Computed values

crystal	system	method	remark	ΔBE(O 1s) relative to the O mean in the defect-free film [eV]
amorphous InGaZnO4 of low density (4.75 g/cm³)	O atom (neighbours Ga at 1.92 Å (which has 4 O), In at 2.04 Å (5 O), In at 2.08 Å (4 O); 2.49 Å from the defect) at an O vacancy holding one H (charge -1; as H on metal; the missing O was bonded to 1 In, 1 Ga and 2 Zn; nearest metals Zn at 1.7 Å, Ga at 2.0 Å, Zn at 2.3 Å, In at 2.5 Å and Zn at 3.2 Å)	r2SCAN ΔSCF	not checked against measurements; a learned potential made the glass; it may ionize in a larger cell; metals trap two of the electrons, and in HSE06 such forms are almost never as stable as charge +1; without the cell's charged background, about 0.2 eV higher per unit of positive charge	-0.26